Calculations on Sr2Pd3CuZn4 [P-4m2] with r2SCAN yield a zz component of the Sr electric-field-gradient tensor in its principal axis system of 0.65 ×10²¹ V/m², an EFG asymmetry (Sr) of 0.78, an absolute value of the nuclear quadrupole coupling constant of strontium of 4.77 MHz, a position of the highest-frequency peak in the strontium NQR spectrum of 0.754 MHz, a zz component of the Cu electric-field-gradient tensor in its principal axis system of 3.95 ×10²¹ V/m² and an EFG asymmetry (Cu) of 0.00.

With r²SCAN+rVV10, we obtain for Li2PaI6 [P-31c] a Pa-site μ_spin magnitude (incl. SOC) of 0.96 μ_B.

With r²SCAN+rVV10 shifted to the HSE06 gap, we obtain for K3Sr2US6 [C2/m] a refractive index in the long-wavelength limit of 2.04, a clamped-ion dielectric permittivity ε(∞) of 4.16, an optical constant n at 589 nm of 2.12, a Δn (long-wavelength limit) of 0.059, an optical birefringence at 589 nm of 0.073 and a reciprocal dispersive power of 16.

Calculations on KZnMnBr₅ [C2/c, no. 15] with r²SCAN+U+rVV10 yield a shortest Zn–Br distance of 2.40 Å, a shortest Mn–Br distance of 2.58 Å and a shortest K–Br distance of 3.22 Å.